Computed values

Task: estimate the HSE03 result for Sn_Sb (site 2 of 3) in orthorhombic Ba2YPd3Sb4 (C222) (1 in 12).
Answer: average DOS within approximately ±0.4 eV of the Fermi level 0.339 states/eV per atom

Q: What does v2-sregTM give for monoclinic Mo3IrPt2 (P2/m)?
A: The average DOS within approximately ±0.4 eV of the Fermi level is 0.594 states/eV per atom.

Task: estimate the optPBE-vdW result for Al_Ni in hexagonal Sr2NiCuSb2 (P-6m2) (1 in 4) (remark: doubtful).
Answer: average DOS within approximately ±0.4 eV of the Fermi level 0.342 states/eV per atom

Task: estimate the HSE12s result for rock-salt ScS (Fm-3m).
Answer: average DOS within approximately ±0.4 eV of the Fermi level 0.438 states/eV per atom